Calculated properties

Σ13(510) Mo grain boundary with C at interstitial site 1 by r2SCAN (VASP, on a learned potential's structure, cutoff ev: 450, mesh ang: 32, semicore: True) -> E_seg per defect -2.34 eV, grain boundary energy 0.48 J/m²
wide sample 9 of the Si/amorphous Ti0.50Si0.50 junction with Si replaced by Se at site 1 of the film (coordination shell of 2 Ti and 2 Si) by HSE06 (VASP, unrelaxed) -> segregation energy relative to the bulk -2.12 eV, ΦBn shift -0.109 eV
Σ5(310) molybdenum grain boundary with co-segregated interstitial oxygen (site 1) and interstitial sulfur (site 2) by DFT-r2SCAN -> grain-boundary free volume 1.19 Å, specific resistance γR 1.464 fΩ m²
oxygen on a monolayer of Al on Ag on Au(111) by the mean of r2SCAN and BEEF-vdW -> O adsorption energy at 1/4 ML coverage -4.39 eV, perpendicular stretch frequency ν⊥ of O adatoms at 1/4 ML 321 cm⁻¹, energy change on swapping the surface and subsurface layers under oxygen 1.9 eV atom⁻¹